DFT results

Crystal	Space group	Case	Functional	Remark	Result
MnCo2Ge	Fm-3m	Cr-on-Mn substitution (Cr_Mn), 25% Cr-doped	PBEsol+DMFT	-	highest long-lived on-site d-electron moment in the paramagnetic (PM) phase 3.364 μB; highest instantaneous on-site magnetic moment of the d electrons 3.552 μB
CoPt2	I41/amd	(001) surface, 17.2 Å film	PBEsol+DMFT	-	highest long-lived on-site d-electron moment in the paramagnetic (PM) phase 1.908 μB; highest instantaneous on-site magnetic moment of the d electrons 2.034 μB
V4PS8	F-43m	neutral V-on-S antisite (4-fold site), 26-atom cell	PBEsol+DMFT	-	highest long-lived on-site d-electron moment in the paramagnetic (PM) phase 0.623 μB; highest instantaneous on-site magnetic moment of the d electrons 1.893 μB
Cr3Ru	P4/mmm	(110)-oriented surface, film 8.0 angstroms in thickness	PBEsol+DMFT	-	highest long-lived on-site d-electron moment in the paramagnetic (PM) phase 3.986 μB; highest instantaneous on-site magnetic moment of the d electrons 4.144 μB
WC-type tantalum nitride	-	vanadium-on-Ta substitution, 1 out of 18	PBEsol+DMFT	-	highest long-lived on-site d-electron moment in the paramagnetic (PM) phase 0.081 μB; highest instantaneous on-site magnetic moment of the d electrons 1.649 μB
Fe2NiB2	P4/mbm	-	PBEsol+DMFT	-	highest long-lived on-site d-electron moment in the paramagnetic (PM) phase 0.797 μB; highest instantaneous on-site magnetic moment of the d electrons 1.881 μB
Ta4Mn	I4/m	-	PBEsol+DMFT	-	highest long-lived on-site d-electron moment in the paramagnetic (PM) phase 0.116 μB; highest instantaneous on-site magnetic moment of the d electrons 1.835 μB; quasiparticle mass renormalization 1.050
Ti2AlN	P6_3/mmc	Cr-on-Ti substitution (Cr_Ti), 1 out of 16	PBEsol+DMFT	-	highest long-lived on-site d-electron moment in the paramagnetic (PM) phase 1.339 μB; highest instantaneous on-site magnetic moment of the d electrons 2.436 μB
FeCo4PtNi6	Immm	-	PBEsol+DMFT	-	highest long-lived on-site d-electron moment in the paramagnetic (PM) phase 2.455 μB; highest instantaneous on-site magnetic moment of the d electrons 2.715 μB
Cr2Ru4BeSn	P4/mmm	-	PBEsol+DMFT	-	highest long-lived on-site d-electron moment in the paramagnetic (PM) phase 2.333 μB; highest instantaneous on-site magnetic moment of the d electrons 2.869 μB
molybdenum disilicide	Pnma	(001)-oriented surface, film 4.2 angstroms in thickness	PBEsol+DMFT	-	highest long-lived on-site d-electron moment in the paramagnetic (PM) phase 0.149 μB; highest instantaneous on-site magnetic moment of the d electrons 1.752 μB; quasiparticle mass renormalization 1.126
LiTl2FeF6	Fm-3m	neutral He interstitial (He_i), periodic cell with 30 atoms	PBEsol+DMFT	-	highest long-lived on-site d-electron moment in the paramagnetic (PM) phase 4.819 μB; highest instantaneous on-site magnetic moment of the d electrons 4.836 μB
Pt2NiAl3	R3m	Ga substituting for Al (site 2 of 3), 16.7% Ga	PBEsol+DMFT	-	highest long-lived on-site d-electron moment in the paramagnetic (PM) phase 0.153 μB; highest instantaneous on-site magnetic moment of the d electrons 1.036 μB
K2H2Co3V2O10	C2/m	-	PBEsol+DMFT	-	highest long-lived on-site d-electron moment in the paramagnetic (PM) phase 2.823 μB; highest instantaneous on-site magnetic moment of the d electrons 2.857 μB
orthorhombic copper germanate	-	Pt-on-Cu substitution (Pt_Cu), 1 out of 6	PBEsol+DMFT	not the ground state	highest long-lived on-site d-electron moment in the paramagnetic (PM) phase 0.928 μB; highest instantaneous on-site magnetic moment of the d electrons 0.972 μB
Mn5PtNi6	Pmmm	-	PBEsol+DMFT	-	highest long-lived on-site d-electron moment in the paramagnetic (PM) phase 3.557 μB; highest instantaneous on-site magnetic moment of the d electrons 3.708 μB